First-principles data

(100) theta-alumina surface, 5.7 Å thin film
functional: HSE06@PBE
electron affinity χ: 2.34 eV
lab value: Al2O3 (phase not stated): electron affinity 1.35 eV

(11-20) ordered ZnS0.5Se0.5 surface (space group R3m), 3.9 Å thin film
functional: DFT-PBE
electron affinity χ: 2.94 eV

ordered W0.5Mo0.5S2 (space group Cm), atomically thin sheet, 2 layers thick
functional: r2SCAN+D3(BJ)
remark: doubtful
electron affinity χ: 4.24 eV

GaAlTe2, sheet, under -0.8% of biaxial strain in its plane
functional: DFT-PBEsol
remark: doubtful
electron affinity χ: 3.66 eV

(100) PbCaH4 surface (space group Pmn2_1), 5.4 Å thin film
functional: DFT (r2SCAN)
electron affinity χ: 2.48 eV

(100) ordered Ga0.2Al0.8P surface (space group I-4m2), 5.8 Å thin film
functional: BLYP+D3
electron affinity χ: 4.58 eV

(11-20) ordered Mg0.75Zn0.25O surface (space group R-3m), 6.0 Å thin film
functional: HSE06+D3(BJ)-ATM
electron affinity χ: 2.80 eV

Sb2Se2Te, atomically thin sheet, with +1.5% equibiaxial strain applied in the sheet plane
functional: DFT-PBE
remark: doubtful
electron affinity χ: 4.56 eV

Ga6Se3Te2S, Te_Se^{0} center (site 1 of 2) in a sheet, supercell of 36 atoms
functional: WC
remark: doubtful
electron affinity χ: 3.52 eV

KLiZnS2 (space group I-4m2), (100) surface, 3.9 Å film
functional: PBEsol+D3(BJ)
electron affinity χ: 2.16 eV

tungsten sulfoselenide, atomically thin sheet
functional: DFT-PBE
remark: doubtful
electron affinity χ: 3.36 eV

SnPt4Se10 (space group C2/m), atomically thin sheet, 1L nanosheet
functional: DFT (LDA)
electron affinity χ: 4.76 eV

Hf2SSe3 (space group C2/m), sheet, 2 layers
functional: DFT (r2SCAN)
electron affinity χ: 5.09 eV

(0001) alpha-quartz silica surface (space group P3_221), 7.3 Å thin film
functional: PBE+D3
electron affinity χ: 4.79 eV
lab value: SiO2 (amorphous): electron affinity 0.9 eV (300 K, approximate)

CdHgZnTe3 (space group Imm2), (010) surface, 9.0 Å film
functional: DFT-PBEsol
electron affinity χ: 3.92 eV

Ge4H, atomically thin sheet, H → F in the outermost H layer
functional: optB88-vdW
electron affinity χ: 7.24 eV

(11-20) ordered Ga0.6Al0.4P surface (space group R3m), 5.8 Å thin film
functional: DFT-PBE
electron affinity χ: 5.00 eV

(100) BaCdAsF surface (space group P4/nmm), 6.6 Å thin film
functional: PBE0@PBE
electron affinity χ: 2.30 eV

BiIr2NbS8, sheet
functional: PBE0
remark: doubtful
electron affinity χ: 5.09 eV

(110) zinc-blende aluminum antimonide surface, 8.7 Å thin film
functional: DFT-PBEsol
electron affinity χ: 4.24 eV
lab value: electron affinity 3.65 eV (single crystal, (110) face, photoelectric threshold minus gap)

Ge3H, atomically thin sheet, H → Cl in the outermost H layer
functional: hybrid DFT (HSE06)
electron affinity χ: 5.32 eV

In5P4As (space group Imm2), (100) surface, 6.4 Å film
functional: RPBE
electron affinity χ: 4.19 eV

(100) GaAl2PAs2 surface (space group I-4m2), 8.0 Å thin film
functional: rSCAN
electron affinity χ: 4.20 eV

zirconium molybdate, atomically thin sheet
functional: HSE06@PBE
electron affinity χ: 4.95 eV

Si2Ge2H, atomically thin sheet, H → Cl in the outermost H layer
functional: DFT (r2SCAN)
electron affinity χ: 5.40 eV

Ge4SSe3, sheet
functional: HSE03
electron affinity χ: 3.08 eV

In3Ga3Se4Te2 (space group Cm), atomically thin sheet, 2 layers thick
functional: HSE06@PBE
remark: doubtful
electron affinity χ: 3.91 eV

(010) silver copper sulfide surface (space group Cmcm), 13.5 Å thin film
functional: hybrid DFT (HSE06)
electron affinity χ: 4.35 eV

(100) LiBGeO4 surface (space group I-4), 9.0 Å thin film
functional: hybrid DFT (HSE06)
electron affinity χ: 3.21 eV

(11-20) ordered ZnS0.5Te0.5 surface (space group R3m), 8.1 Å thin film
functional: DFT-PBE
electron affinity χ: 3.47 eV

HfSSe (space group P21/m), sheet, 1 layer
functional: optB88-vdW
electron affinity χ: 5.22 eV

(001) monoclinic GaAlO3 surface, 11.1 Å thin film
functional: DFT-PBEsol
electron affinity χ: 4.82 eV